{"formula": "AgMgRhCl6", "sg": "P-31c", "xc": "r2SCAN meta-GGA", "electron mass (in the ab plane) [m_e]": 3.7, "electron mass (along c) [m_e]": 1.6}
{"formula": "ScZrRuZn", "sg": "F-43m", "xc": "r2SCAN meta-GGA", "plasma frequency [eV]": 4.04, "rms Fermi velocity [×10⁵ m/s]": 4.01, "resistivity times mean free path [×10⁻¹⁶ Ω m²]": 12.4}
{"formula": "V4AgGaC2", "sg": "P-6m2", "xc": "r2SCAN meta-GGA", "field gradient Vzz (Ag) [×10²¹ V/m²]": -6.84, "field gradient's asymmetry (Ag)": 0.00, "field gradient Vzz (Ga) [×10²¹ V/m²]": -13.2, "field gradient's asymmetry (Ga)": 0.00, "quadrupole coupling size (Ga) [MHz]": 54.7, "highest NQR line (Ga) [MHz]": 27.3}
{"formula": "AcVO3", "sg": "Imma", "xc": "r2SCAN+U shifted to the HSE06 gap", "calculated onset above band gap [eV]": 0.05, "onset of direct absorption at 10 per μm [eV]": 2.84, "direct absorption at 589 nm [per μm]": 0.00, "efficiency of an ideal solar cell 0.5 μm thick by direct absorption [%]": 8.3}
{"formula": "Ca2AuSn", "sg": "Fm-3m", "xc": "r2SCAN meta-GGA", "electrons per atom (filled shells, Au 5d)": 9.8, "band centre from the Fermi level (filled shells, Au 5d) [eV]": -4.13, "electrons per atom (filled shells, Sn 5s)": 1.7, "band centre from the Fermi level (filled shells, Sn 5s) [eV]": -7.00, "electrons per atom (filled shells, Sn 5p)": 4.0, "band centre from the Fermi level (filled shells, Sn 5p) [eV]": -1.46}
{"formula": "BaMgSnS4", "sg": "Fdd2", "xc": "r2SCAN+rVV10 shifted to the HSE06 gap", "onset of direct absorption at 1 per μm [eV]": 3.73, "calculated onset above band gap [eV]": 0.04, "onset of direct absorption at 10 per μm [eV]": 4.03, "direct absorption at 589 nm [per μm]": 0.00, "efficiency of an ideal solar cell 0.5 μm thick by direct absorption [%]": 0.5}
{"formula": "BaIr2In9", "sg": "P6/mmm", "xc": "r2SCAN meta-GGA", "field gradient Vzz (Ba) [×10²¹ V/m²]": -0.65, "field gradient's asymmetry (Ba)": 0.00, "quadrupole coupling size (Ba) [MHz]": 3.72, "highest NQR line (Ba) [MHz]": 1.86}
{"formula": "Sr2ScZrO6", "sg": "P21/c", "xc": "r2SCAN meta-GGA", "mean Bader basin volume (Sr) [Å³]": 16.6, "mean Bader basin volume (Sc) [Å³]": 8.1, "mean Bader basin volume (Zr) [Å³]": 9.8, "mean Bader basin volume (O) [Å³]": 14.5}
{"formula": "AlB2-type HfB2", "sg": "P6/mmm", "xc": "r2SCAN meta-GGA", "permittivity at 633 nm (ε1)": 3.2, "permittivity at 633 nm (ε2)": 22}
{"formula": "CuAlF6", "sg": "R-3", "xc": "r2SCAN meta-GGA", "volume [Å³/atom]": 10.6}
{"formula": "TaI5Cl6", "sg": "P-1", "xc": "r2SCAN+rVV10", "energy above hull [meV/atom]": 8, "cohesive energy [eV/atom]": 2.82, "density [g/cm³]": 4.16, "formation energy with spin-orbit coupling [eV/atom]": -0.866}
{"formula": "Ce3CCl5", "sg": "C2/c", "xc": "r2SCAN+U", "distance to the next valence band of its spin [eV]": 0.00, "distance to the valence top of the other spin [eV]": 0.71}